Compound & Symmetry & System & Functional & Remark & Result \\
\hline
hexagonal GeO$_{2}$ & - & P–Y defect pair (P$_\text{Ge}$–Y$_\text{Ge}$), charge +1, spin 1/2, about C1 symmetry, nucleus: O with 1 Ge at 1.71 Å and 1 Y at 2.06 Å, 2.87 Å from the atom with the most spin & r2SCAN on HSE06 geometries & a lower, rearranged state exists & ¹⁷O nuclear quadrupole coupling e²Qq/h -5.31 MHz; integrated spin magnetization in the atom's Voronoi volume 0.083 electrons \\
WSSe/WSSe bilayer whose lower layer has its Se side up and upper layer its Se side down (S-W-Se then Se-W-S from the bottom), sliding from AbA BcB to AbA CaC & - & under a vertical pressure of 2 GPa, sites lettered from the bottom, anions in capitals & r2SCAN+rVV10 & not checked against measurements & γ$_{DW}$ (shear, Frenkel-Kontorova) 1.197 eV/nm; tensile domain wall energy (Frenkel-Kontorova model) 1.900 eV/nm; tensile domain-wall width w from the Frenkel-Kontorova (FK) model 5.54 nm \\
Zn$_{2}$SnO$_{4}$ (P$_{4122}$) with 6.25% of the Zn sites occupied by Ta (1.5×10²¹ cm⁻³) & - & periodic array of neutral dopants, site beside 6 O, at the undoped r2SCAN lattice, site symmetry 1, no spin-orbit coupling & HSE06 on r2SCAN geometries & not checked against measurements & first moment of the majority-spin Ta d-derived conduction-band level, measured from the VBM 6.47 eV; low-energy edge of the majority-spin tantalum d level in the conduction band, referenced to the valence band top 6.34 eV; top of the majority-spin Ta d level in the conduction band above the valence band edge 6.66 eV; fractional occupation of the majority-spin Ta d level in the CB 0.0 %; share on Ta of the majority-spin Ta d level in the conduction band 42 % \\
initially bare 4H-SiC(11-20), after adsorbing 11.2 F per nm² & - & removal of one surface atom as SiF3(g), 1.07 nm² cell & r2SCAN+rVV10 & not checked against measurements; a rebuilt layer, which a real surface needn't reach; an upper bound & ΔE$_{rem}$ (minimum over sites found, any ligands supplied by the surface) 3.98 eV \\
beta-Ga$_{2}$O$_{3}$ & - & Rh substitutional on Ga (Rh$_\text{Ga}$), charge +2, spin 1, on the Ga site with 6 O at a mean 2.00 Å, about Cs symmetry, nucleus: Ga with 6 O at 1.91 to 2.10 Å, 3.12 Å from the atom with the most spin, mean of 2 alike & DD-PBE0 on HSE06 geometries & - & e²qQ/h for ⁶⁹Ga 16.3 MHz; integrated spin magnetization in the atom's Voronoi volume -0.003 electrons \\
amorphous In-Ga oxide (In:Ga = 3:1) & - & O atom (neighbours Ga at 1.93 Å (which has 4 O), In at 2.11 Å (5 O), In at 2.21 Å (6 O), In at 2.24 Å (6 O)), defect-free, quenched sample 5 & HSE06 ΔSCF on r2SCAN geometries & not checked against measurements; a learned potential made the glass & oxygen 1s core-level binding energy minus its mean value in the film without defects 0.77 eV \\
antipolar Pbca phase of HfO$_{2}$ with Al and Mo substituted on 6.25% and 3.12% of the cation sites, respectively & - & stress-free, one quasi-random Hf29Al2MoO64 cell & DFT (LDA) & not checked against measurements & shortest pseudocubic lattice parameter 4.921 angstrom; second-longest pseudocubic lattice parameter 4.983 angstrom; largest pseudocubic lattice parameter 5.148 angstrom \\
surface obtained from bare monoclinic WO$_{3}$(001) by removing 0.9 O per nm² and filling the vacated sites with S & - & reaction O(surface) + H2S(g) → S(surface) + H2O(g), 1.08 nm² cell & r2SCAN+rVV10 & not checked against measurements & mean ΔE$_{rxn}$ from zero up to this coverage 0.11 eV \\
InAl$_3$P$_4$ & P-43m & Bi-on-Al substitution, an ordered alloy, in the growth that favours it most, with chemical potentials relative to the elements of 0 eV for Bi and -1.49 eV for Al & r2SCAN with HSE06 band edges & not checked against measurements & formation energy at the VBM for charge state +2 -0.07 eV; formation energy at the VBM for charge state +1 0.47 eV; formation energy at the VBM for charge state 0 1.63 eV; formation energy at the VBM for charge state -1 4.21 eV; formation energy at the VBM for charge state -2 6.84 eV; defect formation energy E^f for a mid-gap Fermi level 1.63 eV \\
a shorted capacitor of polar (Pca21) Hf0.5Zr0.5O2 (001) between Hf-ended HfN(111) electrodes & - & 8 cation planes thick, ordered alloy, rock-salt HfN strained to fit the film, abrupt single-domain model, polarization counted from cubic fluorite & RPBE on r2SCAN+rVV10 geometries & not checked against measurements; the electrode is strained by up to 5.3%; the film became distorted at an interface & normal component of the electric field within the film (negative if directed against the polarisation) -2.8 MV/cm \\
MgO & - & Ga–vacancy defect pair (Ga$_\text{Mg}$–V$_\text{Mg}$), charge +2, spin 3/2, about C2v symmetry & PBEsol on HSE06 geometries & - & net unpaired spin on all gallium atoms combined 0.00 electrons; net unpaired spin on all magnesium atoms combined -0.04 electrons; net unpaired spin on all oxygen atoms combined 3.04 electrons \\
the reaction Co(Me-amd)2* → Co(CH3NC(CH3)NCH2)(Me-amd)* + H* on Co/Si-terminated CoSi(100) precovered with 3.8 I per nm² & - & 1.56 nm² cell, Me-amd: N,N'-dimethylacetamidinate & r2SCAN+rVV10//rev-vdW-DF2 & the same calculation in rev-vdW-DF2 missed its lab check on clean surfaces' barriers; the barrier may be far too high, as the path may not begin at the reactant's lowest pose; the search may have missed a lower arrangement of the layer; the clean surface was searched harder than the layer; the slab's lower magnetic state isn't used; may be bound too weakly, as this method favours another spin; it binds differently on the clean surface & ΔE$_{TS}$ relative to the clean surface (gas-phase reference for both) 1.23 eV \\
rutile SnO$_{2}$ & P4$_{2}$/mnm & Ni substitutional on Sn (Ni$_\text{Sn}$), charge -1, spin 3/2, about D2h symmetry, nucleus: O with 1 Ni at 2.01 Å and 2 Sn at 2.05 Å, 2.01 Å from the atom with the most spin, mean of 2 alike & r2SCAN on HSE06 geometries & the ground state is unsure; in a test radical the isotropic part was over 25% off the all-electron value & isotropic ¹⁷O hyperfine constant A$_{iso}$ -27.6 MHz; anisotropic ¹⁷O hyperfine coupling constant b (A∥ = a + 2b) -3.46 MHz \\
wurtzite AlN & P63mc & B on Al's site next to Zr on Al's site, charge -1, spin 1, about Cs symmetry, nucleus: Al with 4 N at 1.87 to 1.90 Å, 5.39 Å from the atom with the most spin, mean of 2 alike & hybrid DFT (HSE06) & sensitive to the k-mesh; the isotropic part lacks core polarization & smallest-magnitude principal value of the ²⁷Al hyperfine tensor 8.31 MHz; aluminum-27 A-tensor principal value ranked second by magnitude 8.57 MHz; largest-magnitude principal value of the ²⁷Al hyperfine tensor 10.3 MHz \\
TaSi$_{2}$ & P6$_{2}$22 & Os substitutional on Ta (Os$_\text{Ta}$) & optB86b-vdW on r2SCAN geometries & not checked against measurements & Os impurity formation energy, referenced to bulk Os and bulk Ta 1.27 eV \\
otherwise uncovered (110) surface of InP & - & reaction CH3* + H* → CH4(g) (recombinative desorption) at two bonded surface atoms (In-CH3 and P-H), 1.47 nm² cell & rev-vdW-DF2//r2SCAN+rVV10 & not checked against measurements & ΔE$_{rxn}$ (separated products) -0.16 eV; ΔE$_{r}$ to the adsorbed product state, prior to desorption -0.33 eV; desorption energy of the gaseous product 0.16 eV \\
the aqueous cleavage of the Si-H bond of Si-H on the dimer of a nine-atom cage cut from Si(100) and capped with H (a cluster model of silicon) by HF2⁻ with NH4⁺ & - & 3 further explicit waters, etchant at 1 mol/L, its parts already together, associative path & ωB97M-V/SMD//B3LYP-D4 & this method missed its lab check & ΔG of the reactant complex vs. separated reactants (25 °C) 26.8 kJ/mol; relative Gibbs energy of the intermediate adduct (25 °C, separated reactants taken as zero) 64.0 kJ/mol; free energy of the Si–H cleavage/H-transfer transition state TS2 at 25 °C relative to the reactants at infinite separation 117.6 kJ/mol; relative free energy of the product complex (PC) at 25 °C, with the sum of the isolated reactants set to zero -5.6 kJ/mol \\
reaction Ta((CH3)3CN)(N(CH3)2)2(NH3)* → Ta((CH3)3CN)(N(CH3)2)2(NH2)* + H* on N-terminated ε-TaN(10-11) & - & - & harmonic transition-state theory on r2SCAN+rVV10//rev-vdW-DF2 & the same calculation in rev-vdW-DF2 missed its lab check on barriers & log10 of the backward rate constant in site⁻¹ s⁻¹ at 300 °C and unit coverages -7.4 \\
Si on Zn's site with added H near the interface of amorphous Al2O3 on ZnO(11-20) & - & 2.4 Å into the ZnO from interface 1 & hybrid DFT (HSE06) & one site in one model; not checked against measurements & E$_{bind}$(H) (relative to the isolated atom, ε$_{F}$ at the VBM of ZnO, positive if exothermic) 3.98 eV; energy gain on capture of a neutral H atom from vacuum (Fermi level at the centre of the ZnO gap, positive if exothermic) 2.72 eV; energy released on binding a free H atom with the Fermi level at the bottom of the ZnO conduction band 1.46 eV \\
Cu & Fm$\bar{3}$m & randomly distributed S_Cu substitutional defects, 12.0 per 100 lattice sites, atoms at rest, averaged over directions & PBEsol + Kubo-Greenwood & - & residual electrical resistivity 116 μΩ·cm; specific residual resistivity of the defects ρ$_{0}$/c 9.7 μΩ cm per % of sites \\
F_N near the Si$_{3}$N$_{4}$/GaN heterointerface on the polar faces & - & 6.1 Å into the GaN from interface 1, the Ga face, (0001), of GaN against Si3N4 & DFT (r2SCAN) & one site in one model; shallow levels aren't counted & stable charge state at the VBM of GaN 2 e; stable charge state at the CBM of GaN 0.00 e \\
Q³ α-cristobalite SiO$_{2}$(101) surface (4.9 SiOH nm⁻²) & - & band of the rock of CH3 bonded to two Al (mixed with the Si-O stretch of OH bonded to Al and Si; the higher in wavenumber of 2 such; one mode per cell) at the reacting site after the step O-SiMe3* + Al2Me6 → O-Al2Me5* + SiMe4 (earlier: SiMe3(NMe2) binds at O-H and loses NMe2 as HNMe2), 1.6 nm² cell & rev-vdW-DF2 & not checked against measurements; the product may have lower forms & per-cell infrared absorption intensity for light polarized normal to the surface 0.3 km/mol \\
CH$_{3}$CH(CH$_{3}$)OH* → CH$_{3}$CH(CH$_{2}$)OH* + H* on Mo(110) already carrying 5.3 × 10¹⁴ Br adatoms/cm² & - & 1.12 nm² cell & RPBE//rev-vdW-DF2 & - & ΔE$_{TS}$ relative to the clean surface (gas-phase reference for both) 0.63 eV \\
Ti-O bond breaking by HF$_{2}$⁻(aq) in TiO$_{2}$ modeled as a Ti(OH)$_{3}$-OTi(OH)$_{3}$ cluster & - & 1 further explicit water, etchant at 1 mol/L, a path on which the metal first binds the new group & r2SCAN-D4/SMD//B3LYP-D4 & this method missed its lab check; the change with temperature is unreliable; the metal has fewer neighbors than in many solids, so may react far more easily than its film; the metal may hold too few waters; with so few waters the barrier may be far off; ωB97M-V's barriers on metals are below measured ones; forms with a further bridge, which can be much lower, were left out & log10 of the Eyring rate constant per bond (s⁻¹) at 80 °C and 1 M etchant 5.5 \\